Within SevenNet-0 (machine-learned potential), Mg$_{3}$CdB$_{8}$ in P6/mmm is found to have a Voigt–Reuss–Hill shear modulus of 55.07 GPa, a polycrystalline Young's modulus (Hill) of 147.7 GPa, a C$_{11}$ of 365.5 GPa, a C$_{12}$ of 148.4 GPa, a C$_{13}$ of 67.27 GPa and a C$_{33}$ of 193.1 GPa.
CuGeAsSe in R3m was studied in PET-OMat-S (machine-learned potential), where its Voigt–Reuss–Hill shear modulus equals 26.99 GPa, its polycrystalline Young's modulus (Hill) equals 70.48 GPa, its C$_{11}$ equals 98.98 GPa, its C$_{12}$ equals 46.13 GPa, its C$_{13}$ equals 34.47 GPa and its C$_{33}$ equals 116.6 GPa.
SnGe$_{5}$Si$_{2}$ in I$\bar{4}$ was studied in r2SCAN, where its Voigt–Reuss–Hill shear modulus equals 53.40 GPa, its polycrystalline Young's modulus (Hill) equals 128.7 GPa, its C$_{11}$ equals 126.1 GPa, its C$_{12}$ equals 45.86 GPa, its C$_{13}$ equals 46.41 GPa and its C$_{33}$ equals 124.4 GPa.
Nb4BC in Fdd2 was studied in MACE-MPA-0 (machine-learned potential), where its Voigt–Reuss–Hill shear modulus equals 67.24 GPa, its polycrystalline Young's modulus (Hill) equals 183.5 GPa, its highest phonon frequency at q = 0 for the cell used in the calculation equals 571.3 cm-1, its energy of mixing ΔE$_{mix}$ (reference states: Nb$_{2}$C and Nb$_{2}$B, both in space group Pnnm) equals -5.938 meV per atom, its VRH Poisson's ratio equals 0.365 and its longitudinal sound speed in the polycrystalline material equals 6.434 km/s.
Y$_{2}$Se$_{3}$S in P1 was studied in r2SCAN, where its Voigt–Reuss–Hill shear modulus equals 26.77 GPa, its polycrystalline Young's modulus (Hill) equals 70.79 GPa, its energy of mixing ΔE$_{mix}$ (reference states: YS$_{2}$ and YSe$_{2}$, both in space group C2/m) equals 18.96 meV per atom, its VRH Poisson's ratio equals 0.322, its longitudinal sound speed in the polycrystalline material equals 4.602 km/s and its transverse wave speed c$_{T}$ in a polycrystalline solid equals 2.358 km/s.
Within PET-MAD-S 1.6+D3(BJ) (machine-learned potential), Cs2Tl3I4Br in C2/m is found to have a Voigt–Reuss–Hill shear modulus of 5.17 GPa, a polycrystalline Young's modulus (Hill) of 13.64 GPa, a highest phonon frequency at q = 0 for the cell used in the calculation of 88.14 cm-1, an energy of mixing ΔE$_{mix}$ (reference states: Cs$_{2}$Tl$_{3}$I$_{5}$ and Cs$_{2}$Tl$_{3}$Br$_{5}$, both in space group C2/m) of -2.851 meV per atom, a VRH Poisson's ratio of 0.319 and a longitudinal sound speed in the polycrystalline material of 1.920 km/s.
Within PBEsol, CdZnTe$_{2}$ in P3m1 is found to have a Voigt–Reuss–Hill shear modulus of 17.43 GPa, a polycrystalline Young's modulus (Hill) of 46.25 GPa, a C$_{11}$ of 67.35 GPa, a C$_{12}$ of 33.92 GPa, a C$_{13}$ of 28.34 GPa and a C$_{33}$ of 86.71 GPa.
Cs$_{3}$KAg$_{2}$Sb$_{2}$ in Pm was studied in HSE06, where its Voigt–Reuss–Hill shear modulus equals 6.06 GPa, its polycrystalline Young's modulus (Hill) equals 16.01 GPa, its VRH Poisson's ratio equals 0.320, its longitudinal sound speed in the polycrystalline material equals 2.254 km/s, its transverse wave speed c$_{T}$ in a polycrystalline solid equals 1.159 km/s and its Debye temperature from elastic constants equals 111.8 K.
Within r2SCAN, Cu$_{2}$InGaSe$_{4}$ in I$\bar{4}$ is found to have a Voigt–Reuss–Hill shear modulus of 12.15 GPa, a polycrystalline Young's modulus (Hill) of 31.70 GPa, an energy of mixing ΔE$_{mix}$ (reference states: CuInSe$_{2}$ and CuGaSe$_{2}$, both in space group I$\bar{4}$2m) of -4.823 meV per atom and a VRH Poisson's ratio of 0.304.
Pu$_{2}$TaRh$_{9}$ in P$\bar{3}$m1 was studied in PBEsol, where its Voigt–Reuss–Hill shear modulus equals 99.14 GPa, its polycrystalline Young's modulus (Hill) equals 263.5 GPa, its highest phonon frequency at q = 0 for the cell used in the calculation equals 217.3 cm-1, its VRH Poisson's ratio equals 0.329, its longitudinal sound speed in the polycrystalline material equals 5.122 km/s and its transverse wave speed c$_{T}$ in a polycrystalline solid equals 2.587 km/s.
Within MACE-MPA-0 (machine-learned potential), MgNi2AuN in P4/mmm is found to have a Voigt–Reuss–Hill shear modulus of 52.99 GPa, a polycrystalline Young's modulus (Hill) of 139.6 GPa, a C$_{11}$ of 225.9 GPa, a C$_{12}$ of 143.2 GPa, a C$_{13}$ of 63.11 GPa and a C$_{33}$ of 185.8 GPa.
Within PET-OMat-S (machine-learned potential), Nb5B2P in I4/mcm is found to have a Voigt–Reuss–Hill shear modulus of 148.6 GPa, a polycrystalline Young's modulus (Hill) of 364.3 GPa, a C$_{11}$ of 437.2 GPa, a C$_{12}$ of 108.1 GPa, a C$_{13}$ of 131.2 GPa and a C$_{33}$ of 378.0 GPa.
Within PET-MAD-S 1.6 (machine-learned potential), tetragonal SnAg2BeS4 in #82 is found to have a Voigt–Reuss–Hill shear modulus of 19.68 GPa, a polycrystalline Young's modulus (Hill) of 53.28 GPa, a C$_{11}$ of 81.93 GPa, a C$_{12}$ of 54.23 GPa, a C$_{13}$ of 51.34 GPa and a C$_{33}$ of 70.65 GPa.
BiAsTe$_{3}$ in P2$_{1}$/m was studied in SevenNet-l3i5 (machine-learned potential), where its Voigt–Reuss–Hill shear modulus equals 6.10 GPa, its polycrystalline Young's modulus (Hill) equals 16.50 GPa, its VRH Poisson's ratio equals 0.352, its longitudinal sound speed in the polycrystalline material equals 2.064 km/s, its transverse wave speed c$_{T}$ in a polycrystalline solid equals 0.987 km/s and its Debye temperature from elastic constants equals 100.7 K.
Ag$_{7}$AuCuSn$_{2}$ in Cm was studied in PET-OMat-S (machine-learned potential), where its Voigt–Reuss–Hill shear modulus equals 15.73 GPa, its polycrystalline Young's modulus (Hill) equals 44.40 GPa, its highest phonon frequency at q = 0 for the cell used in the calculation equals 141.9 cm-1, its VRH Poisson's ratio equals 0.411, its longitudinal sound speed in the polycrystalline material equals 3.188 km/s and its transverse wave speed c$_{T}$ in a polycrystalline solid equals 1.237 km/s.
In3Al2P3Sb2 in Cm was studied in PBEsol, where its Voigt–Reuss–Hill shear modulus equals 30.52 GPa, its polycrystalline Young's modulus (Hill) equals 78.41 GPa, its VRH Poisson's ratio equals 0.284, its H$_{V}$ (empirical estimate) equals 4.609 GPa and its longitudinal sound speed in the polycrystalline material equals 4.684 km/s.
Within PET-OMat-S (machine-learned potential), Na$_{3}$Sr$_{3}$Sb$_{2}$Bi in P$\bar{6}$2m is found to have a Voigt–Reuss–Hill shear modulus of 16.90 GPa, a polycrystalline Young's modulus (Hill) of 42.03 GPa, a C$_{11}$ of 42.95 GPa, a C$_{12}$ of 18.54 GPa, a C$_{13}$ of 16.40 GPa and a C$_{33}$ of 58.95 GPa.
Within PET-OMAD-S (machine-learned potential), Sc$_{3}$AsTe$_{2}$ in C2/c is found to have a Voigt–Reuss–Hill shear modulus of 42.70 GPa, a polycrystalline Young's modulus (Hill) of 107.4 GPa, a VRH Poisson's ratio of 0.258, a longitudinal sound speed in the polycrystalline material of 4.816 km/s, a transverse wave speed c$_{T}$ in a polycrystalline solid of 2.750 km/s and a Debye temperature from elastic constants of 320.9 K.
Within HSE06, Na$_{2}$LiNb$_{3}$Rh$_{3}$In$_{3}$ in Imm2 is found to have a Voigt–Reuss–Hill shear modulus of 62.01 GPa, a polycrystalline Young's modulus (Hill) of 162.1 GPa, an energy of mixing ΔE$_{mix}$ (reference states: LiNbRhIn and NaNbRhIn, both in space group F$\bar{4}$3m) of 4.761 meV per atom, a VRH Poisson's ratio of 0.307, a longitudinal sound speed in the polycrystalline material of 5.180 km/s and a transverse wave speed c$_{T}$ in a polycrystalline solid of 2.733 km/s.
Within SevenNet-l3i5 (machine-learned potential), ZrIrAl$_{2}$ in Cmcm is found to have a Voigt–Reuss–Hill shear modulus of 21.49 GPa, a polycrystalline Young's modulus (Hill) of 61.34 GPa, a highest phonon frequency at q = 0 for the cell used in the calculation of 344.4 cm-1, a VRH Poisson's ratio of 0.427, a longitudinal sound speed in the polycrystalline material of 4.533 km/s and a transverse wave speed c$_{T}$ in a polycrystalline solid of 1.620 km/s.
monoclinic SnY4SbS2 in #10 was studied in PET-OMat-S (machine-learned potential), where its Voigt–Reuss–Hill shear modulus equals 35.68 GPa, its polycrystalline Young's modulus (Hill) equals 90.84 GPa, its highest phonon frequency at q = 0 for the cell used in the calculation equals 234.8 cm-1, its VRH Poisson's ratio equals 0.273, its longitudinal sound speed in the polycrystalline material equals 4.609 km/s and its transverse wave speed c$_{T}$ in a polycrystalline solid equals 2.575 km/s.
Zn$_{4}$Si$_{3}$GeO$_{12}$ in P$\bar{1}$ was studied in MACE-MPA-0 (machine-learned potential), where its Voigt–Reuss–Hill shear modulus equals 119.4 GPa, its polycrystalline Young's modulus (Hill) equals 303.2 GPa, its highest phonon frequency at q = 0 for the cell used in the calculation equals 772.0 cm-1, its energy of mixing ΔE$_{mix}$ (reference states: ZnGeO$_{3}$ and ZnSiO$_{3}$, both in space group Pnma) equals 4.537 meV per atom, its VRH Poisson's ratio equals 0.270 and its longitudinal sound speed in the polycrystalline material equals 8.145 km/s.
GaBP2 in P3m1 was studied in PET-OMat-S+D3(BJ) (machine-learned potential), where its Voigt–Reuss–Hill shear modulus equals 71.02 GPa, its polycrystalline Young's modulus (Hill) equals 175.4 GPa, its C$_{11}$ equals 196.5 GPa, its C$_{12}$ equals 51.52 GPa, its C$_{13}$ equals 53.51 GPa and its C$_{33}$ equals 301.2 GPa.
Ta$_{3}$NbC in C2/m was studied in PET-OMat-S (machine-learned potential), where its Voigt–Reuss–Hill shear modulus equals 88.71 GPa, its polycrystalline Young's modulus (Hill) equals 232.4 GPa, its VRH Poisson's ratio equals 0.310, its longitudinal sound speed in the polycrystalline material equals 4.868 km/s, its transverse wave speed c$_{T}$ in a polycrystalline solid equals 2.555 km/s and its Debye temperature from elastic constants equals 338.8 K.